Computed values

With PBEsol, we obtain for tetragonal Nb₂CrFe (P4/mmm, #123) a total magnetic moment per atom of 0.07 μB per atom.
With LDA, we obtain for CoIr (P4/mmm) a total magnetic moment per atom of 0.47 μB per atom.
With AM05, we obtain for the (101̄0) facet of rhombohedral CoNi (R3̄m, #166) (4.2 Å slab) a total magnetic moment per atom of 1.23 μB per atom.
Calculations on the (001) facet of K2NiF4-type Sr₂CrO₄ (6.3 Å slab) with r2SCAN yield a total magnetic moment per atom of 0.29 μB per atom.
With PBE, we obtain for the (100) facet of orthorhombic perovskite calcium manganese oxide (8.0 Å slab) (remark: not the ground state) a total magnetic moment per atom of 0.60 μB per atom.
Calculations on an ultrathin sheet of rhombohedral NiO₈ICl (R3, #146) (2L) with r2SCAN yield a total magnetic moment per atom of 0.18 μB per atom.
Calculations on hexagonal RhCo (P6̄m2, #187) with WC yield a total magnetic moment per atom of 1.20 μB per atom.
With PBEsol, we obtain for the (001) facet of orthorhombic Co₂Ni₂Cu (Immm, #71) (18.6 Å slab) a total magnetic moment per atom of 0.90 μB per atom.
With WC, we obtain for an ultrathin sheet of CdI2-type manganous iodide (number of layers: 1) (remark: not the ground state) a total magnetic moment per atom of 1.67 μB per atom.
Calculations on tetragonal MgNiO₂ (P4/mmm, #123) with PBEsol (remark: doubtful) yield a total magnetic moment per atom of 0.08 μB per atom.
With r2SCAN, we obtain for the (001) facet of B20-type manganese monogermanide (9.5 Å slab) a total magnetic moment per atom of 1.42 μB per atom.
Calculations on the (110) facet of orthorhombic Fe₂PtNi (Pmmm, #47) (4.2 Å slab) with PBEsol (remark: doubtful) yield a total magnetic moment per atom of 1.75 μB per atom.